First-principles data

MnFe<sub>2</sub>CoNi<sub>2</sub> [P2/m, No. 10] | PET-OMat-S (machine-learned potential) | atomic volume: 11.7 Å3/atom
ordered Na<sub>0.5</sub>Li<sub>0.5</sub>CoO<sub>2</sub> [Pmm2, No. 25], uniaxial [001] strain of -2.4%, laterally clamped | PBEsol | mean nearest-neighbor separation: 1.926 Å | minimum distance from Na to its nearest neighbors: 2.118 Å | longest Na–neighbour distance in the first coordination sphere: 2.275 Å
Ta<sub>2</sub>ZnSi [Pmmm, No. 47] | PET-OMat-S (machine-learned potential) | atomic volume: 15.9 Å3/atom
MgGeZnO3 [P3m1], on the lattice of MgCdZnO3 | PBE | calculated VBM–CBM gap: 0.93 eV
Cs3MgCl5 [I4/mcm] | SevenNet-l3i5+D3(BJ) (machine-learned potential) | heat of formation: -2.11 eV atom⁻¹
MoMnZnAl<sub>9</sub> [P-6m2, No. 187] | SevenNet-0 (machine-learned potential) | heat of formation: -0.16 eV atom⁻¹
TaW3Ag [Cm], at 2.5 GPa | SCAN | near-Fermi-level density of states (DOS, window half-width ≈ 0.2 eV): 0.606 states/eV per atom
PtNiSn2 [P-3m1] | r2SCAN | calculated VBM–CBM gap: 0.00 eV
Ru<sub>5</sub>Ni<sub>3</sub> [Im-3m, No. 229] | SevenNet-l3i5 (machine-learned potential) | atomic volume: 12.7 Å3/atom
SnGeSi2O8 [C2], -1.5% biaxial strain in the (001) plane | PBEsol (remark: doubtful: it includes the strain energy of another functional's geometry) | energy difference ΔE with respect to the unstrained lattice: -0.977 meV per atom
ordered SbOCl<sub>0.5</sub>Br<sub>0.5</sub>, nanosheet, +4.8% in-plane uniaxial strain perpendicular to the shortest lattice vector, other dimensions fixed | PBEsol | electron affinity χ: 4.90 eV
K2SrSnCl6 [P4/mmm] | LDA | calculated E<sub>g</sub> (direct): 1.584 eV